Within DFT (LDA), Na2ZnSiS2Se2 (Fmm2, no. 42) (-1.2% equibiaxial strain in (010)) is found to have a strain energy Es of 2.158 meV atom⁻¹ and an average of the two in-plane principal stresses (tension taken as positive) of -1.259 GPa.
Al2BP2As (I-4m2) (+1% uniaxial strain along [100]) was studied in PET-OMat-S (machine-learned potential), where its strain energy Es equals 0.819 meV atom⁻¹ and its uniaxial stress (tension positive) equals 1.405 GPa.
Within PET-MAD-S 1.6 (machine-learned potential), ZnSiN2 (I-42d, no. 122) (biaxially strained by +3% in the (110) plane, cell otherwise fixed) is found to have a strain energy Es of 27.37 meV atom⁻¹ and an average of the two in-plane principal stresses (tension taken as positive) of 13.32 GPa.
Within MACE-MPA-0 (machine-learned potential), SrCaCdAsSb (Cmc21) (-2% uniaxial strain along [100]) is found to have a strain energy Es of 2.317 meV atom⁻¹ and a uniaxial stress (tension positive) of -1.257 GPa.
Within PET-OMat-S (machine-learned potential), the magnesium cadmium zinc selenide Mg2CdZn2Se5 (R3m, no. 160) (+1% equibiaxial strain in (0001)) is found to have a strain energy Es of 1.450 meV atom⁻¹ and an average of the two in-plane principal stresses (tension taken as positive) of 0.883 GPa.
Within MACE-MPA-0 (machine-learned potential), the magnesium mercury sulfide MgHg3S4 (P3m1, no. 156) ([1-100], [0001] shear strain component = +4.5%) is found to have a strain energy Es of 1.997 meV atom⁻¹ and a σ_shear of 0.552 GPa.
AlB4N5 (Imm2, no. 44) (+1% equibiaxial strain in (001)) was studied in GFN1-xTB (tight binding), where its strain energy Es equals 2.465 meV atom⁻¹ and its average of the two in-plane principal stresses (tension taken as positive) equals 5.654 GPa.
Within DFT-r2SCAN, In3Al2P2As3 (R3m, no. 160) (+0.5% equibiaxial strain in (0001)) is found to have a strain energy Es of 0.568 meV atom⁻¹ and an average of the two in-plane principal stresses (tension taken as positive) of 0.719 GPa.
Within DFT-PBEsol, wurtzite ZnO (-2% equibiaxial strain in (10-10)) is found to have a strain energy Es of 5.317 meV atom⁻¹ and an average of the two in-plane principal stresses (tension taken as positive) of -3.562 GPa.
the scandium aluminum nitride Sc3AlN4 (I4/mmm, no. 139) (-1% equibiaxial strain in (001)) was studied in DFT-PBEsol, where its strain energy Es equals 3.220 meV atom⁻¹ and its average of the two in-plane principal stresses (tension taken as positive) equals -4.742 GPa.
Within SevenNet-l3i5+D3(BJ) (machine-learned potential), the lithium ruthenium fluoride LiRuF6 (P312, no. 149) (+1.2% equibiaxial strain in (0001)) is found to have a strain energy Es of 0.619 meV atom⁻¹ and an average of the two in-plane principal stresses (tension taken as positive) of 0.663 GPa.
BiSbTe5 (Cm, no. 8) ([010] axis strained uniaxially by -1%) was studied in rVV10, where its strain energy Es equals 0.440 meV atom⁻¹ and its uniaxial stress (tension positive) equals -0.375 GPa.